{"formula": "Co2AuCuSn4", "sg": "P-3m1", "case": "(10-10) surface, 3.5 Å film", "xc": "r²SCAN", "remark": "doubtful", "total magnetic moment per atom [μ_B/atom]": 0.5}
{"formula": "Mn6N", "sg": "C2/m, #12", "case": "neutral C at an interstitial site (C_i), manganese-rich, 28 atoms/cell", "xc": "PET-OMat-S (machine-learned potential)", "formation energy [eV]": -0.1}
{"formula": "MoV2S6", "sg": "C2/m, #12", "xc": "DFT-LDA", "DOS within ~0.2 eV of EF [states/eV per atom]": 0.418}
{"formula": "ordered Ge0.25Si0.75", "sg": "I-42d, #122", "case": "(110)-oriented surface, hydrogen-terminated film, 11.6 Å thick", "xc": "DFT-LDA", "IP [eV]": 4.7}